adsorbate-free GaSb(110), reaction As(CH3)3(g) → As(CH3)2* + CH3* (dissociative adsorption; As(CH3)2 goes to the Sb atom and CH3 to the Ga atom) at two bonded surface atoms (bare Ga and bare Sb), lateral cell area of 1.58 nm² / transition-state theory on RPBE//r2SCAN+rVV10 (remark: r2SCAN+rVV10 missed its lab check on barriers; a lower path may exist; one fragment hasn't reached its own site) / log10 of the rate in s⁻¹ per unoccupied site for gas-phase reactant at 1 Torr crossing the barrier at 400 °C: -14.7 / log10 of the rate in s⁻¹ per unoccupied site for gas-phase reactant at 1 Torr crossing the barrier at 550 °C: -11.8 / log10 of the rate in s⁻¹ per unoccupied site for gas-phase reactant at 1 Torr crossing the barrier at 700 °C: -9.7
Ge(100)-(2×1) saturated with coadsorbed OH and H (one of each per dimer, OH in a same-side arrangement along the row), etch step (*Ge)2(*GeH)Ge(OH) + HCl(g) → (*Ge)2GeCl(OH) + *GeH2 (HCl breaking the Ge-Ge dimer bond), at the Ge coordinated before reaction to one O (1.80 Å) and three Ge (2.44, 2.45, 2.51 Å), the 2.51 Å bond breaking, 1.28 nm² cell / transition-state theory on HSE06-D3(BJ)//r2SCAN+rVV10 with a ωB97M-V cluster correction (remark: r2SCAN+rVV10 missed its lab check on barriers; a higher saddle may lie on the way; a lower path may exist) / log10 of the forward rate per vacant site (s⁻¹) from the gas at a reactant partial pressure of 1 Torr and 25 °C: -17.0 / log10 of the forward rate per vacant site (s⁻¹) from the gas at a reactant partial pressure of 1 Torr and 250 °C: -8.6 / log10 of the forward rate per vacant site (s⁻¹) from the gas at a reactant partial pressure of 1 Torr and 600 °C: -4.0
β-Si3N4(0001), surface coverage 6.0 NH2 nm⁻² and 6.0 NH nm⁻², reaction N-SiH2(NHtBu)* + NH2 → N-SiH2(NH2)* + NHtBu (ligand's substitution by a radical; following N-H* + SiH2(NHtBu)2 → N-SiH2(NHtBu)* + tBuNH2; the grafted Si is bonded to one NH of the surface), lateral cell area of 1.50 nm² / transition-state theory on RPBE//r2SCAN+rVV10 (remark: not checked against measurements; a barrierless path may exist) / log10 of the rate in s⁻¹ per unoccupied site for gas-phase reactant at 1 Torr crossing the barrier at 100 °C: -1.3 / log10 of the rate in s⁻¹ per unoccupied site for gas-phase reactant at 1 Torr crossing the barrier at 200 °C: -0.6 / log10 of the rate in s⁻¹ per unoccupied site for gas-phase reactant at 1 Torr crossing the barrier at 300 °C: -0.1 / log10 of the rate in s⁻¹ per unoccupied site for gas-phase reactant at 1 Torr crossing the barrier at 400 °C: 0.3
am-SiO2 with 4.1 F per nm² of surface, ligand transfer F* + Ga(CH3)3 → CH3* + GaF(CH3)2, which hands CH3 to a top Si atom (originally bonded to 3 O and 1 F), A = 1.45 nm² per surface cell / transition-state theory on ωB97M-V//r2SCAN+rVV10 with a CCSD(T) cluster correction (remark: r2SCAN+rVV10 missed its lab check on barriers; one patch of a glass that a learned potential made; the surface is metastable, as it has a lower form) / base-10 logarithm of the forward rate per unoccupied site in s⁻¹, from the gas at 1 Torr, 150 °C: -13.1 / base-10 logarithm of the forward rate per unoccupied site in s⁻¹, from the gas at 1 Torr, 250 °C: -10.8 / base-10 logarithm of the forward rate per unoccupied site in s⁻¹, from the gas at 1 Torr, 350 °C: -9.2 / lg(k/s⁻¹) at 150 °C, reactant already adsorbed: -8.0 / lg(k/s⁻¹) at 250 °C, reactant already adsorbed: -4.5 / lg(k/s⁻¹) at 350 °C, reactant already adsorbed: -2.1
GaF3(01-12) slab at its fivefold-coordinated site, ligand transfer F* + SOCl2 → Cl* + SOFCl, which hands Cl to a top Ga atom (originally bonded to 5 F), A = 2.01 nm² per surface cell / transition-state theory on ωB97M-V//r2SCAN+rVV10 (remark: r2SCAN+rVV10 missed its lab check on barriers; the barrier may be largely the molecule's release from another site; the products lie above the transition state) / base-10 logarithm of the forward rate per unoccupied site in s⁻¹, from the gas at 1 Torr, 350 °C: 3.3 / lg(k/s⁻¹) at 150 °C, reactant already adsorbed: 0.6 / lg(k/s⁻¹) at 250 °C, reactant already adsorbed: 2.8 / lg(k/s⁻¹) at 350 °C, reactant already adsorbed: 4.4
bare InP(110) surface, reaction H2O → OH* + H* (dissociative adsorption), lateral cell area of 1.47 nm² / transition-state theory on r2SCAN+rVV10 (remark: this method missed its lab check on barriers) / log10 of the rate in s⁻¹ per unoccupied site for gas-phase reactant at 1 Torr crossing the barrier at 200 °C: -2.0 / log10 of the rate in s⁻¹ per unoccupied site for gas-phase reactant at 1 Torr crossing the barrier at 300 °C: -1.3 / log10 of the rate in s⁻¹ per unoccupied site for gas-phase reactant at 1 Torr crossing the barrier at 400 °C: -0.7 / common logarithm of the rate constant in s⁻¹ for the adsorbed reactant to cross the barrier at 100 °C: -5.1 / common logarithm of the rate constant in s⁻¹ for the adsorbed reactant to cross the barrier at 200 °C: -1.4 / common logarithm of the rate constant in s⁻¹ for the adsorbed reactant to cross the barrier at 300 °C: 1.1
Si0.5Ge0.5(100)-(2×1), with one F on each dimer atom, etch step F2(g) → F (on a further Ge) + F (on the site's neighbour Si and a further Ge), with the surface's Si-Ge parted (the first reaction of F2 near the Si-Si back bond of (*Si)2SiF2; once the site has reacted with 1 F2), near the site: one Si that starts bonded to Si at 2.33, Ge at 2.39, Ge at 2.39 and Ge at 2.40 Å, 1.22 nm² cell / transition-state theory on RPBE//r2SCAN+rVV10 (remark: r2SCAN+rVV10 missed its lab check on barriers; another bond may react more easily; one random arrangement of the alloy) / log10 of the forward rate per vacant site (s⁻¹) from the gas at a reactant partial pressure of 1 Torr and 25 °C: -3.2 / log10 of the forward rate per vacant site (s⁻¹) from the gas at a reactant partial pressure of 1 Torr and 250 °C: -0.4 / log10 of the forward rate per vacant site (s⁻¹) from the gas at a reactant partial pressure of 1 Torr and 600 °C: 1.2
rebonded SB steps on clean Si(001)-(2×1), reaction NH3(g) → NH2* + H* (dissociative adsorption) at the two atoms of the upper terrace's last dimer (bare Si and bare Si), lateral cell area of 4.73 nm² / transition-state theory on rev-vdW-DF2//r2SCAN+rVV10 (remark: r2SCAN+rVV10 missed its lab check on barriers; the steps were kept buckled, though a level form with spins is lower in some methods) / log10 of the rate in s⁻¹ per unoccupied site for gas-phase reactant at 1 Torr crossing the barrier at 600 °C: 4.7 / log10 of the rate in s⁻¹ per unoccupied site for gas-phase reactant at 1 Torr crossing the barrier at 800 °C: 4.3 / log10 of the rate in s⁻¹ per unoccupied site for gas-phase reactant at 1 Torr crossing the barrier at 1000 °C: 4.1 / common logarithm of the rate constant in s⁻¹ for the adsorbed reactant to cross the barrier at 400 °C: 6.2 / common logarithm of the rate constant in s⁻¹ for the adsorbed reactant to cross the barrier at 600 °C: 7.7 / common logarithm of the rate constant in s⁻¹ for the adsorbed reactant to cross the barrier at 800 °C: 8.6
OH-terminated amorphous Ta2O5 (4.7 OH/nm²), reaction O-Ta(NMe2)4* + H2O → O-Ta(NMe2)3(OH)* + HNMe2 (co-reactant's ligand exchange; following O-H* + Ta(NMe2)5 → O-Ta(NMe2)4* + HNMe2; the grafted Ta is bonded to one O and one OH of the surface), lateral cell area of 1.27 nm² / transition-state theory on rev-vdW-DF2//r2SCAN+rVV10 (remark: r2SCAN+rVV10 missed its lab check on barriers; a barrierless path may exist; one patch of a glass that a learned potential made; the products lie above the transition state) / log10 of the rate in s⁻¹ per unoccupied site for gas-phase reactant at 1 Torr crossing the barrier at 100 °C: 2.4 / log10 of the rate in s⁻¹ per unoccupied site for gas-phase reactant at 1 Torr crossing the barrier at 200 °C: 2.2 / log10 of the rate in s⁻¹ per unoccupied site for gas-phase reactant at 1 Torr crossing the barrier at 300 °C: 2.1 / log10 of the rate in s⁻¹ per unoccupied site for gas-phase reactant at 1 Torr crossing the barrier at 400 °C: 2.1
amorphous HfF4, ligand transfer F* + SnCl4 → Cl* + SnFCl3, which hands Cl to a top Hf atom (originally bonded to 6 F), A = 1.39 nm² per surface cell / transition-state theory on r2SCAN+rVV10 (remark: this method missed its lab check on barriers; a higher saddle may lie on the way; a lower path may exist; one site of one small amorphous model; the products lie above the transition state) / base-10 logarithm of the forward rate per unoccupied site in s⁻¹, from the gas at 1 Torr, 250 °C: 4.0 / base-10 logarithm of the forward rate per unoccupied site in s⁻¹, from the gas at 1 Torr, 350 °C: 3.3 / lg(k/s⁻¹) at 150 °C, reactant already adsorbed: 7.9 / lg(k/s⁻¹) at 250 °C, reactant already adsorbed: 8.7 / lg(k/s⁻¹) at 350 °C, reactant already adsorbed: 9.3
hydroxylated rutile SnO2(110) with terminal OH at 4.7 nm⁻² and bridging OH at 4.7 nm⁻², reaction O-H* + GaCl3 → O-GaCl2* + HCl (first ligand exchange), lateral cell area of 1.29 nm² / transition-state theory on RPBE//r2SCAN+rVV10 (remark: r2SCAN+rVV10 missed its lab check on barriers; a lower path may exist; sensitive to the slab's thickness) / log10 of the rate in s⁻¹ per unoccupied site for gas-phase reactant at 1 Torr crossing the barrier at 400 °C: -3.2
hydroxylated α-Al2O3(0001) surface with 15.3 nm⁻² of bridging OH, reaction O-Ta(NMe2)4* + H2O → O-Ta(NMe2)3(OH)* + HNMe2 (co-reactant's ligand exchange; following O-H* + Ta(NMe2)5 → O-Ta(NMe2)4* + HNMe2; the grafted Ta is bonded to one O of the surface), lateral cell size 1.37 nm² / transition-state theory on rev-vdW-DF2//r2SCAN+rVV10 (remark: r2SCAN+rVV10 missed its lab check on barriers; a higher saddle may lie on the way) / log10 of the gas-surface reaction rate per available site (s⁻¹) at a reactant partial pressure of 1 Torr and 100 °C: 0.6 / log10 of the gas-surface reaction rate per available site (s⁻¹) at a reactant partial pressure of 1 Torr and 200 °C: 0.7 / log10 of the gas-surface reaction rate per available site (s⁻¹) at a reactant partial pressure of 1 Torr and 300 °C: 0.8 / log10 of the gas-surface reaction rate per available site (s⁻¹) at a reactant partial pressure of 1 Torr and 400 °C: 0.9 / lg(k/s⁻¹) for passage over the barrier from the adsorbed state at 100 °C: 3.5 / lg(k/s⁻¹) for passage over the barrier from the adsorbed state at 200 °C: 5.2
LiF(100), ligand transfer F* + SiBr4 → Br* + SiFBr3, which hands Br to a top Li atom (originally bonded to 5 F), 1.18 nm² cell / transition-state theory on HSE06-D3(BJ)//r2SCAN+rVV10 (remark: r2SCAN+rVV10 missed its lab check on barriers; the saddle may be that of another motion) / base-10 logarithm of the forward rate per unoccupied site in s⁻¹, from the gas at 1 Torr, 150 °C: -1.3 / base-10 logarithm of the forward rate per unoccupied site in s⁻¹, from the gas at 1 Torr, 250 °C: -0.9 / base-10 logarithm of the forward rate per unoccupied site in s⁻¹, from the gas at 1 Torr, 350 °C: -0.7 / lg(k/s⁻¹) at 150 °C, reactant already adsorbed: 1.9 / lg(k/s⁻¹) at 250 °C, reactant already adsorbed: 3.9 / lg(k/s⁻¹) at 350 °C, reactant already adsorbed: 5.2
fluorinated wurtzite ZnO(10-10) with 11.9 F/nm², ligand transfer F* + SiFCl3 → Cl* + SiF2Cl2, which hands Cl to a top Zn atom (originally bonded to 4 F and 1 O), A = 1.34 nm² per surface cell / transition-state theory on RPBE//r2SCAN+rVV10 (remark: r2SCAN+rVV10 missed its lab check on barriers; the surface is metastable, as it has a lower form) / base-10 logarithm of the forward rate per unoccupied site in s⁻¹, from the gas at 1 Torr, 150 °C: -13.4 / base-10 logarithm of the forward rate per unoccupied site in s⁻¹, from the gas at 1 Torr, 250 °C: -10.6 / base-10 logarithm of the forward rate per unoccupied site in s⁻¹, from the gas at 1 Torr, 350 °C: -8.8
clean anatase TiO2(101), reaction Si2Cl6 → SiCl3* + SiCl3* (dissociative adsorption; SiCl3 = trichlorosilyl), lateral cell size 1.16 nm² / transition-state theory on rev-vdW-DF2//r2SCAN+rVV10 (remark: r2SCAN+rVV10 missed its lab check on barriers) / log10 of the gas-surface reaction rate per available site (s⁻¹) at a reactant partial pressure of 1 Torr and 100 °C: -7.8 / log10 of the gas-surface reaction rate per available site (s⁻¹) at a reactant partial pressure of 1 Torr and 200 °C: -6.3 / log10 of the gas-surface reaction rate per available site (s⁻¹) at a reactant partial pressure of 1 Torr and 300 °C: -5.3 / log10 of the gas-surface reaction rate per available site (s⁻¹) at a reactant partial pressure of 1 Torr and 400 °C: -4.6 / lg(k/s⁻¹) for passage over the barrier from the adsorbed state at 100 °C: -2.7 / lg(k/s⁻¹) for passage over the barrier from the adsorbed state at 200 °C: 0.6
otherwise hydrogen-terminated Ge(001) 2x1 surface, reaction SiHCl3(g) → SiHCl2* + Cl* (dissociative adsorption; SiHCl2 goes to the Ge atom and Cl to the Sn atom) at neighbouring atoms of two dimers in one row (bare Ge and bare Sn), lateral cell area of 2.56 nm² / transition-state theory on HSE06-D3(BJ)//r2SCAN+rVV10 (remark: r2SCAN+rVV10 missed its lab check on barriers) / log10 of the rate in s⁻¹ per unoccupied site for gas-phase reactant at 1 Torr crossing the barrier at 300 °C: 2.3 / log10 of the rate in s⁻¹ per unoccupied site for gas-phase reactant at 1 Torr crossing the barrier at 400 °C: 2.1 / log10 of the rate in s⁻¹ per unoccupied site for gas-phase reactant at 1 Torr crossing the barrier at 500 °C: 2.0 / common logarithm of the rate constant in s⁻¹ for the adsorbed reactant to cross the barrier at 300 °C: 8.0 / common logarithm of the rate constant in s⁻¹ for the adsorbed reactant to cross the barrier at 400 °C: 8.5 / common logarithm of the rate constant in s⁻¹ for the adsorbed reactant to cross the barrier at 500 °C: 9.0
a-InGaZnO4 at a surface coverage of 6.9 OH/nm², reaction OH* + MeOH → OMe* + H2O (surface group's replacement), lateral cell size 1.16 nm² / transition-state theory on r2SCAN+rVV10 (remark: not checked against measurements; one patch of a glass that a learned potential made; the barrier may be largely the molecule's release from another site; the products lie above the transition state) / log10 of the gas-surface reaction rate per available site (s⁻¹) at a reactant partial pressure of 1 Torr and 200 °C: 4.4 / log10 of the gas-surface reaction rate per available site (s⁻¹) at a reactant partial pressure of 1 Torr and 300 °C: 3.6 / log10 of the gas-surface reaction rate per available site (s⁻¹) at a reactant partial pressure of 1 Torr and 400 °C: 3.1 / lg(k/s⁻¹) for passage over the barrier from the adsorbed state at 100 °C: 3.8 / lg(k/s⁻¹) for passage over the barrier from the adsorbed state at 200 °C: 5.4 / lg(k/s⁻¹) for passage over the barrier from the adsorbed state at 300 °C: 6.5
adsorbate-free InAs(110), reaction SiH4(g) → SiH3* + H* (dissociative adsorption; SiH3 goes to the As atom and H to the In atom) at two bonded surface atoms (bare In and bare As), lateral cell area of 1.57 nm² / transition-state theory on RPBE//r2SCAN+rVV10 (remark: r2SCAN+rVV10 missed its lab check on barriers) / log10 of the rate in s⁻¹ per unoccupied site for gas-phase reactant at 1 Torr crossing the barrier at 400 °C: -8.9 / log10 of the rate in s⁻¹ per unoccupied site for gas-phase reactant at 1 Torr crossing the barrier at 550 °C: -6.7 / log10 of the rate in s⁻¹ per unoccupied site for gas-phase reactant at 1 Torr crossing the barrier at 700 °C: -5.2
CoCl2(10-14) with one added CoCl2 unit, ligand transfer Cl* + Hhfac → hfac* + HCl, which hands hfac to the added Co atom (originally bonded to 4 Cl), 1.49 nm² cell / transition-state theory on HSE06-D3(BJ)//r2SCAN+rVV10 (remark: r2SCAN+rVV10 missed its lab check on barriers; a higher saddle may lie on the way) / base-10 logarithm of the forward rate per unoccupied site in s⁻¹, from the gas at 1 Torr, 150 °C: 3.8 / base-10 logarithm of the forward rate per unoccupied site in s⁻¹, from the gas at 1 Torr, 250 °C: 2.9 / base-10 logarithm of the forward rate per unoccupied site in s⁻¹, from the gas at 1 Torr, 350 °C: 2.3 / lg(k/s⁻¹) at 150 °C, reactant already adsorbed: 7.3 / lg(k/s⁻¹) at 250 °C, reactant already adsorbed: 8.4 / lg(k/s⁻¹) at 350 °C, reactant already adsorbed: 9.1
hexagonal La2O3, clean (0001) surface, etch step CH2F2(g) → CH2F (on 1 La and 1 O) + F (on 3 La), with the surface's La-O formed (CH2F2 breaking its C-F bond), 1.20 nm² slab model / transition-state theory on RPBE//r2SCAN+rVV10 (remark: not checked against measurements; a lower path may exist) / log10 of the forward rate per vacant site (s⁻¹) from the gas at a reactant partial pressure of 1 Torr and 25 °C: -34.3 / log10 of the forward rate per vacant site (s⁻¹) from the gas at a reactant partial pressure of 1 Torr and 250 °C: -18.7 / log10 of the forward rate per vacant site (s⁻¹) from the gas at a reactant partial pressure of 1 Torr and 600 °C: -10.1
hydroxylated bixbyite In2O3(111), with 3.4 bridging OH per nm², reaction O-GaCl2* + H2O → O-GaCl(OH)* + HCl (co-reactant's ligand exchange; following O-H* + GaCl3 → O-GaCl2* + HCl; the grafted Ga is bonded to one O and one OH of the surface), 1.78 nm² cell / transition-state theory on HSE06-D3(BJ)//r2SCAN+rVV10 (remark: r2SCAN+rVV10 missed its lab check on barriers; a lower path may exist; the barrier may be largely the molecule's release from another site; the products lie above the transition state) / log10 of the rate in s⁻¹ per unoccupied site for gas-phase reactant at 1 Torr crossing the barrier at 200 °C: -0.7 / log10 of the rate in s⁻¹ per unoccupied site for gas-phase reactant at 1 Torr crossing the barrier at 300 °C: 0.0 / log10 of the rate in s⁻¹ per unoccupied site for gas-phase reactant at 1 Torr crossing the barrier at 400 °C: 0.5 / common logarithm of the rate constant in s⁻¹ for the adsorbed reactant to cross the barrier at 100 °C: -3.6 / common logarithm of the rate constant in s⁻¹ for the adsorbed reactant to cross the barrier at 200 °C: 0.2 / common logarithm of the rate constant in s⁻¹ for the adsorbed reactant to cross the barrier at 300 °C: 2.6
clean (111) surface of bixbyite Sc2O3, ligand transfer O* + SOCl2 → O-SOCl* + Cl*, which hands Cl to a top Sc atom (originally bonded to 5 O), A = 1.67 nm² per surface cell / transition-state theory on HSE06-D3(BJ)//r2SCAN+rVV10 (remark: not checked against measurements; the ligand ends on another atom) / base-10 logarithm of the forward rate per unoccupied site in s⁻¹, from the gas at 1 Torr, 350 °C: 4.4 / lg(k/s⁻¹) at 150 °C, reactant already adsorbed: 6.0 / lg(k/s⁻¹) at 250 °C, reactant already adsorbed: 7.2 / lg(k/s⁻¹) at 350 °C, reactant already adsorbed: 8.1
diamond (110) face with all other surface sites capped by H atoms, reaction H(g) + CH3* → CH2* + H2(g) (abstraction by a radical) at a surface C atom, with an H-terminated C neighbour, 1.07 nm² supercell / transition-state theory on rev-vdW-DF2//r2SCAN+rVV10 (remark: r2SCAN+rVV10 missed its lab check on barriers) / log10 of the rate in s⁻¹ per unoccupied site for gas-phase reactant at 1 Torr crossing the barrier at 900 °C: 5.4 / log10 of the rate in s⁻¹ per unoccupied site for gas-phase reactant at 1 Torr crossing the barrier at 1100 °C: 5.3
Cu(111) clean surface, reaction N2H4 → NHNH2* + H* (dissociative adsorption), lateral cell area of 0.88 nm² / transition-state theory on rev-vdW-DF2//r2SCAN+rVV10 (remark: r2SCAN+rVV10 missed its lab check on barriers) / log10 of the rate in s⁻¹ per unoccupied site for gas-phase reactant at 1 Torr crossing the barrier at 100 °C: -3.3 / log10 of the rate in s⁻¹ per unoccupied site for gas-phase reactant at 1 Torr crossing the barrier at 200 °C: -2.3 / log10 of the rate in s⁻¹ per unoccupied site for gas-phase reactant at 1 Torr crossing the barrier at 300 °C: -1.6 / log10 of the rate in s⁻¹ per unoccupied site for gas-phase reactant at 1 Torr crossing the barrier at 400 °C: -1.0 / common logarithm of the rate constant in s⁻¹ for the adsorbed reactant to cross the barrier at 100 °C: -0.9 / common logarithm of the rate constant in s⁻¹ for the adsorbed reactant to cross the barrier at 200 °C: 2.0
clean AlN(11-20) slab, reaction PH3(g) → PH2* + H* (dissociative adsorption; PH2 goes to the Al atom and H to the N atom) at two bonded surface atoms (bare Al and bare N), lateral cell size 1.07 nm² / transition-state theory on rev-vdW-DF2//r2SCAN+rVV10 (remark: r2SCAN+rVV10 missed its lab check on barriers) / log10 of the gas-surface reaction rate per available site (s⁻¹) at a reactant partial pressure of 1 Torr and 1100 °C: 2.4 / log10 of the gas-surface reaction rate per available site (s⁻¹) at a reactant partial pressure of 1 Torr and 1350 °C: 2.6 / log10 of the gas-surface reaction rate per available site (s⁻¹) at a reactant partial pressure of 1 Torr and 1600 °C: 2.8 / lg(k/s⁻¹) for passage over the barrier from the adsorbed state at 1100 °C: 9.1 / lg(k/s⁻¹) for passage over the barrier from the adsorbed state at 1350 °C: 9.8 / lg(k/s⁻¹) for passage over the barrier from the adsorbed state at 1600 °C: 10.2
amorphous Si2N2O with 1.7 NH2, 3.4 OH and 3.4 NH per nm², etch step (*NH)2(*O)SiF + HF(g) → (*NH)(*O)SiF2 + *NH2 (HF breaking the Si-N back bond, with a neighbouring group of the surface as the proton's relay), at a site where one Si atom starts bonded to F at 1.59, O at 1.64, N at 1.69, N at 1.71 Å, 1.18 nm² cell / transition-state theory on ωB97M-V//r2SCAN+rVV10 (remark: r2SCAN+rVV10 missed its lab check on barriers; its edge-sharing tetrahedra may be unusually reactive; one patch of a glass that a learned potential made; one site of one small amorphous model; the surface is metastable, as it has a lower form; this method's largest rise lies between other states) / base-10 logarithm of the forward rate per unoccupied site in s⁻¹, from the gas at 1 Torr, 250 °C: -2.2 / base-10 logarithm of the forward rate per unoccupied site in s⁻¹, from the gas at 1 Torr, 600 °C: -0.6 / lg(k/s⁻¹) at 25 °C, reactant already adsorbed: -8.3 / lg(k/s⁻¹) at 250 °C, reactant already adsorbed: 0.6 / lg(k/s⁻¹) at 600 °C, reactant already adsorbed: 5.3
pristine AlAs(001) c(4×4)β, reaction Ga(CH3)3(g) → Ga(CH3)2* + CH3* (dissociative adsorption) at the two atoms of one dimer (bare As and bare As), dimer located midway along its block, lateral cell area 1.28 nm² / transition-state theory on RPBE//r2SCAN+rVV10 (remark: r2SCAN+rVV10 missed its lab check on barriers; a lower path may exist) / log10 of the rate in s⁻¹ per unoccupied site for gas-phase reactant at 1 Torr crossing the barrier at 400 °C: -13.8 / log10 of the rate in s⁻¹ per unoccupied site for gas-phase reactant at 1 Torr crossing the barrier at 550 °C: -11.2 / log10 of the rate in s⁻¹ per unoccupied site for gas-phase reactant at 1 Torr crossing the barrier at 700 °C: -9.4
clean GaP(110) slab, reaction Sb(CH3)3(g) → Sb(CH3)2* + CH3* (dissociative adsorption; Sb(CH3)2 goes to the P atom and CH3 to the Ga atom) at two bonded surface atoms (bare Ga and bare P), lateral cell size 1.25 nm² / transition-state theory on HSE06-D3(BJ)//r2SCAN+rVV10 (remark: r2SCAN+rVV10 missed its lab check on barriers; a higher saddle may lie on the way) / log10 of the gas-surface reaction rate per available site (s⁻¹) at a reactant partial pressure of 1 Torr and 400 °C: -2.3 / log10 of the gas-surface reaction rate per available site (s⁻¹) at a reactant partial pressure of 1 Torr and 550 °C: -1.7 / log10 of the gas-surface reaction rate per available site (s⁻¹) at a reactant partial pressure of 1 Torr and 700 °C: -1.2 / lg(k/s⁻¹) for passage over the barrier from the adsorbed state at 400 °C: -1.5 / lg(k/s⁻¹) for passage over the barrier from the adsorbed state at 550 °C: 1.0 / lg(k/s⁻¹) for passage over the barrier from the adsorbed state at 700 °C: 2.7
bare monoclinic WO3(001), etch step COF2(g) → COF (on 1 O) + F (on 1 W) (COF2 breaking its C-F bond), 1.08 nm² cell / transition-state theory on RPBE//r2SCAN+rVV10 (remark: not checked against measurements) / base-10 logarithm of the forward rate per unoccupied site in s⁻¹, from the gas at 1 Torr, 25 °C: -23.2 / base-10 logarithm of the forward rate per unoccupied site in s⁻¹, from the gas at 1 Torr, 250 °C: -13.1 / base-10 logarithm of the forward rate per unoccupied site in s⁻¹, from the gas at 1 Torr, 600 °C: -7.6
adsorbate-free amorphous HfO2, etch step CH3F(g) → CH3 (on 1 O) + F (on 1 Hf), with the surface's O-Hf formed, and Hf-O parted (CH3F breaking its C-F bond), A = 1.19 nm² per surface cell / transition-state theory on ωB97M-V//r2SCAN+rVV10 (remark: not checked against measurements; one patch of a glass that a learned potential made) / base-10 logarithm of the forward rate per unoccupied site in s⁻¹, from the gas at 1 Torr, 250 °C: 0.8 / base-10 logarithm of the forward rate per unoccupied site in s⁻¹, from the gas at 1 Torr, 600 °C: 1.3 / lg(k/s⁻¹) at 25 °C, reactant already adsorbed: -6.1 / lg(k/s⁻¹) at 250 °C, reactant already adsorbed: 1.7 / lg(k/s⁻¹) at 600 °C, reactant already adsorbed: 6.0
InSb (110) surface, otherwise clean, reaction AsH3(g) + Cl* → AsH2* + HCl(g) (exchange with a surface group; the molecule's H atom bonds to the surface group's Cl atom, and the rest of the molecule stays on the surface) at a surface In atom, with an H-terminated Sb neighbour, 1.80 nm² supercell / transition-state theory on rev-vdW-DF2//r2SCAN+rVV10 (remark: not checked against measurements; a higher saddle may lie on the way; the barrier may be largely the molecule's release from another site) / log10 of the rate in s⁻¹ per unoccupied site for gas-phase reactant at 1 Torr crossing the barrier at 300 °C: -7.5 / log10 of the rate in s⁻¹ per unoccupied site for gas-phase reactant at 1 Torr crossing the barrier at 400 °C: -6.0 / log10 of the rate in s⁻¹ per unoccupied site for gas-phase reactant at 1 Torr crossing the barrier at 500 °C: -4.8 / common logarithm of the rate constant in s⁻¹ for the adsorbed reactant to cross the barrier at 300 °C: -1.5 / common logarithm of the rate constant in s⁻¹ for the adsorbed reactant to cross the barrier at 400 °C: 0.6 / common logarithm of the rate constant in s⁻¹ for the adsorbed reactant to cross the barrier at 500 °C: 2.2
(100) crystal plane of beta-phase ZrF4, as a surface, ligand transfer F* + TiCl4 → Cl* + TiFCl3, which hands Cl to a top Zr atom (originally bonded to 6 F; already with 1 Cl in place of as many F), A = 1.54 nm² per surface cell / transition-state theory on HSE06-D3(BJ)//r2SCAN+rVV10 (remark: r2SCAN+rVV10 missed its lab check on barriers; a higher saddle may lie on the way; a lower path may exist; the products lie above the transition state) / base-10 logarithm of the forward rate per unoccupied site in s⁻¹, from the gas at 1 Torr, 150 °C: -2.9 / base-10 logarithm of the forward rate per unoccupied site in s⁻¹, from the gas at 1 Torr, 250 °C: -2.3 / base-10 logarithm of the forward rate per unoccupied site in s⁻¹, from the gas at 1 Torr, 350 °C: -1.8 / lg(k/s⁻¹) at 150 °C, reactant already adsorbed: 0.9 / lg(k/s⁻¹) at 250 °C, reactant already adsorbed: 3.1 / lg(k/s⁻¹) at 350 °C, reactant already adsorbed: 4.7